Simulation summary

* α-cristobalite SiO2(101) with 4.9 single silanols per nm², Sb atom (in C2H7NOSb; bonded to O and N, and to O of the surface) of the adsorbed product of the step O-Sb(NMe2)2* + H2O → O-Sb(NMe2)(OH)* + HNMe2 (earlier: Sb(NMe2)3 binds at O-H and loses NMe2 as HNMe2), coverage 0.61 per nm²: r2SCAN+rVV10 (remark: the product may have lower forms) bond length Sb-O 1.98 Å, bond length Sb-N 2.04 Å, bond length Sb-O (to the surface) 1.95 Å, height above the adsorbate-free surface's top heavy atom 1.4 Å